Computed values

According to optB88-vdW//rev-vdW-DF2, the decomposition of *CH$_3$OH to *CH$_3$ and *OH on CH$_2$CHCHCH$_2$-modified Ru(0001) (CH$_2$CHCHCH$_2$ coverage 2.0 nm⁻²) (1.02 nm² cell) (remark: not checked against measurements) has an energy of reaction with all species adsorbed separately of -0.74 eV.

At the optB88-vdW//rev-vdW-DF2 level, the conversion of Ni(CH$_3$C(O)CHC(CH$_2$)O) to Ni plus CH$_3$C(O)CHC(CH$_2$)O (all adsorbed) on a Ni$_2$Al$_3$(10-11) slab terminated by Al atoms (remark: this method puts whole depositions too far uphill) shows an energy of reaction with all species adsorbed separately of -0.72 eV.

According to rev-vdW-DF2//r2SCAN+rVV10, the etch step Cl(g) → Cl (on its neighbour Si), with none of the surface's bonds parted (the first reaction of Cl• near the Si-Si back bond of (*Si)2SiF2; once the site has reacted with 1 F2) on Si(100)-(2×1), with one F on each dimer atom (1.18 nm² cell) (remark: not checked against measurements; the path was followed in a higher electronic state; without the halogen atom's spin-orbit coupling) has a ΔE from the separated reactants to the product of -1.58 eV.

At the HSE06-D3(BJ)//r2SCAN+rVV10 level, the reaction AlMe2Cl → AlMeCl* + Me* (dissociative adsorption) on bare monoclinic HfO2(-111) (1.31 nm² cell) (remark: not checked against measurements; other bonds change too) shows a ΔE$_{rxn}$ (separated reactants → product) of -2.48 eV.